DFT results

Compound; Method; Remark; Result
Ge₀.₅Si₀.₀₆Sb₀.₁₄S₀.₃ glass; r2SCAN+rVV10; a learned potential made the glass; "harmonic specific heat at 500 K 0.373 J g⁻¹ K⁻¹; harmonic specific heat at 600 K 0.376 J g⁻¹ K⁻¹"
non-crystalline Co₀.₅₅Zr₀.₁₅B₀.₀₅P₀.₂₅; DFT-r2SCAN; a learned potential made the glass; "harmonic specific heat at 500 K 0.437 J g⁻¹ K⁻¹; harmonic specific heat at 600 K 0.444 J g⁻¹ K⁻¹"
Hf₀.₅₂Ba₀.₄₈O₁.₅₂ glass; r2SCAN+rVV10; a learned potential made the glass; "harmonic specific heat at 500 K 0.316 J g⁻¹ K⁻¹; harmonic specific heat at 600 K 0.324 J g⁻¹ K⁻¹"
non-crystalline Ta–W–Si–C (40 at.% Ta, 40 at.% W, 10 at.% Si and 10 at.% C); DFT-r2SCAN; a learned potential made the glass; "harmonic specific heat at 500 K 0.160 J g⁻¹ K⁻¹; harmonic specific heat at 600 K 0.162 J g⁻¹ K⁻¹"
Hf₀.₇₅Ti₀.₁₆Sr₀.₀₉O₁.₉₁ glass; r2SCAN+rVV10; a learned potential made the glass; "harmonic specific heat at 100 K 0.130 J g⁻¹ K⁻¹; harmonic specific heat at 150 K 0.192 J g⁻¹ K⁻¹; harmonic specific heat at 200 K 0.242 J g⁻¹ K⁻¹; harmonic specific heat at 250 K 0.278 J g⁻¹ K⁻¹; harmonic specific heat at 300 K 0.306 J g⁻¹ K⁻¹; harmonic specific heat at 400 K 0.340 J g⁻¹ K⁻¹"
SiLaBOxNy glass (Si:La:B = 71:21:8, O:N = 33:67); r2SCAN+rVV10; a learned potential made the glass; "harmonic specific heat at 500 K 0.676 J g⁻¹ K⁻¹; harmonic specific heat at 600 K 0.719 J g⁻¹ K⁻¹"
non-crystalline W₀.₇₆Si₀.₂₄; DFT-r2SCAN; a learned potential made the glass; "harmonic specific heat at 100 K 0.104 J g⁻¹ K⁻¹; harmonic specific heat at 150 K 0.130 J g⁻¹ K⁻¹; harmonic specific heat at 200 K 0.144 J g⁻¹ K⁻¹; harmonic specific heat at 250 K 0.152 J g⁻¹ K⁻¹; harmonic specific heat at 300 K 0.157 J g⁻¹ K⁻¹; harmonic specific heat at 400 K 0.162 J g⁻¹ K⁻¹"
amorphous Si61Sr20Al19 oxide; r2SCAN+rVV10; a learned potential made the glass; "harmonic specific heat at 100 K 0.256 J g⁻¹ K⁻¹; harmonic specific heat at 150 K 0.382 J g⁻¹ K⁻¹; harmonic specific heat at 200 K 0.485 J g⁻¹ K⁻¹; harmonic specific heat at 250 K 0.570 J g⁻¹ K⁻¹; harmonic specific heat at 300 K 0.641 J g⁻¹ K⁻¹; harmonic specific heat at 400 K 0.745 J g⁻¹ K⁻¹"
Ge₀.₂₉Sb₀.₃₈Se₀.₃₃ glass; r2SCAN+rVV10; a learned potential made the glass; "harmonic specific heat at 100 K 0.197 J g⁻¹ K⁻¹; harmonic specific heat at 150 K 0.230 J g⁻¹ K⁻¹; harmonic specific heat at 200 K 0.244 J g⁻¹ K⁻¹; harmonic specific heat at 250 K 0.252 J g⁻¹ K⁻¹; harmonic specific heat at 300 K 0.256 J g⁻¹ K⁻¹; harmonic specific heat at 400 K 0.261 J g⁻¹ K⁻¹"
non-crystalline W–Ni–B–P (40 at.% W, 30 at.% Ni, 10 at.% B and 20 at.% P); DFT-r2SCAN; a learned potential made the glass; "harmonic specific heat at 100 K 0.132 J g⁻¹ K⁻¹; harmonic specific heat at 150 K 0.174 J g⁻¹ K⁻¹; harmonic specific heat at 200 K 0.198 J g⁻¹ K⁻¹; harmonic specific heat at 250 K 0.214 J g⁻¹ K⁻¹; harmonic specific heat at 300 K 0.224 J g⁻¹ K⁻¹; harmonic specific heat at 400 K 0.235 J g⁻¹ K⁻¹"
Zn₀.₇₈Ga₀.₁₂Al₀.₁O₁.₁₁ glass; r2SCAN+rVV10; a learned potential made the glass; "harmonic specific heat at 100 K 0.239 J g⁻¹ K⁻¹; harmonic specific heat at 150 K 0.339 J g⁻¹ K⁻¹; harmonic specific heat at 200 K 0.416 J g⁻¹ K⁻¹; harmonic specific heat at 250 K 0.472 J g⁻¹ K⁻¹; harmonic specific heat at 300 K 0.513 J g⁻¹ K⁻¹; harmonic specific heat at 400 K 0.565 J g⁻¹ K⁻¹"
Ge₀.₂₈Si₀.₁₇Te₀.₂₉Se₀.₂₆ glass; r2SCAN+rVV10; a learned potential made the glass; "harmonic specific heat at 500 K 0.294 J g⁻¹ K⁻¹; harmonic specific heat at 600 K 0.296 J g⁻¹ K⁻¹"